First-principles data

When v_{Ba}^{0} in Ba2IrAgC [P4/mmm] (30-atom cell, from the pure elements) is calculated with DFT-LDA (remark: doubtful: it includes the strain energy of another functional's geometry), the defect formation energy is 3.05 eV.
When Ge_{Cu}^{0} (8-fold site) in Ca2Cu3AlGe4 [P-4m2] (30-atom cell, from the pure elements) is calculated with HSE06 hybrid DFT (remark: doubtful: it includes the strain energy of another functional's geometry), the defect formation energy is 1.09 eV.
We ran MACE-MPA-0 (machine-learned potential) on v_{La}^{0} (site 1 of 3) in La5Si2Sb [Fmmm] (32-atom cell, from the pure elements) and found that its defect formation energy is 0.74 eV.
We ran HSE06 hybrid DFT on H_{i}^{0} in MgNbPt2 [P4/mmm] (32-atom cell, from the pure elements) (remark: doubtful: it includes the strain energy of another functional's geometry) and found that its defect formation energy is 0.24 eV.
When a neutral Ga vacancy (site 3 of 4) in Ga6N5P [R3] (24-atom cell, from the pure elements) is calculated with r2SCAN meta-GGA, the defect formation energy is 4.62 eV.
We ran PET-OMAD-S (machine-learned potential) on Rh_{Ge}^{0} in Mg2RhAl4Ge2 [C2/m] (36-atom cell, from the pure elements) and found that its defect formation energy is -0.86 eV.
We ran optB88-vdW on a neutral Ir-on-Ga antisite (site 1 of 2) in MgScIr4Ga2 [P4/mmm] (32-atom cell, from the pure elements) (remark: doubtful: it includes the strain energy of another functional's geometry) and found that its defect formation energy is 2.85 eV.
We ran DFT-LDA on v_{Rb}^{0} in Cs3RbCu2P2 [Pm] (32-atom cell, from the pure elements) (remark: doubtful: it includes the strain energy of another functional's geometry) and found that its defect formation energy is 0.98 eV.
We ran r2SCAN meta-GGA on Ga_{In}^{0} in famatinite-type InGa3N4 (32-atom cell, from the pure elements) and found that its defect formation energy is -1.08 eV.
When v_{Cu}^{0} in TiCuAl [I4mm] (27-atom cell, from the pure elements) is calculated with HSE06 hybrid DFT (remark: doubtful: it includes the strain energy of another functional's geometry), the defect formation energy is 1.19 eV.
When H_{i}^{0} in RaHN [I4mm] (24-atom cell, from the pure elements) is calculated with HSE06 hybrid DFT (remark: doubtful: it includes the strain energy of another functional's geometry), the defect formation energy is 1.73 eV.
We ran PET-MAD-S 1.6 (machine-learned potential) on v_{Sr}^{0} in SrCoSi [P4/nmm] (24-atom cell, from the pure elements) and found that its defect formation energy is 2.10 eV.
We ran r2SCAN+rVV10 on a neutral Cu interstitial in NaSrCuF6 [P312] (27-atom cell, from the pure elements) and found that its defect formation energy is -1.93 eV.
We ran r2SCAN+D3(BJ)-ATM on v_{O}^{0} (3-fold site) in CdSnWO6 [P4_2nm] (36-atom cell, from the pure elements) and found that its defect formation energy is 3.60 eV.
When v_{O}^{0} (next to 1 Cd, 1 Mg and 2 Zn) in MgCdZn4O6 [P3] (36-atom cell, from the pure elements) is calculated with r2SCAN meta-GGA, the defect formation energy is 4.04 eV.
We ran r2SCAN meta-GGA on v_{Sr}^{0} (12-fold site) in Sr6ZnIn [C2/m] (32-atom cell, from the pure elements) and found that its defect formation energy is 1.03 eV.
We ran HSE06 hybrid DFT on a neutral Rh-on-Ir antisite in Mg3Ir2RhSn3 [P-62m] (27-atom cell, from the pure elements) (remark: doubtful: it includes the strain energy of another functional's geometry) and found that its defect formation energy is -0.44 eV.
We ran r2SCAN+SOC on S_{i}^{0} in W4STe7 [Cm] (24-atom cell, from the pure elements) (remark: doubtful: it includes the strain energy of another functional's geometry) and found that its defect formation energy is 1.64 eV.
When O_{i}^{0} in Sr4RuFeO8 [Cmmm] (28-atom cell, from the pure elements) is calculated with HSE06 hybrid DFT (remark: doubtful: it includes the strain energy of another functional's geometry), the defect formation energy is 0.57 eV.
When v_{Mo}^{0} in Be12Mo [I4/mmm] (52-atom cell, Mo-rich) is calculated with r2SCAN+SOC (remark: doubtful: it includes the strain energy of another functional's geometry), the defect formation energy is 3.59 eV.
When a neutral Cu interstitial in AuCu6Sn5 [P-6m2] (36-atom cell, from the pure elements) is calculated with DFT (PBEsol), the defect formation energy is -0.81 eV.
We ran DFT (PBEsol) on Ca_{i}^{0} in CaC6 [P6_3/mmc] (42-atom cell, Ca-rich) (remark: doubtful: the cell, or its vacuum, may be too small for this result) and found that its defect formation energy is 0.34 eV.
We ran DFT (PBEsol) on Na_{i}^{0} in CsNaPb2Br6 [R3] (30-atom cell, from the pure elements) and found that its defect formation energy is -0.41 eV.
When v_{Se}^{0} (site 2 of 3) in Cd2SSe [Pm] (24-atom cell, from the pure elements) is calculated with r2SCAN meta-GGA, the defect formation energy is 3.00 eV.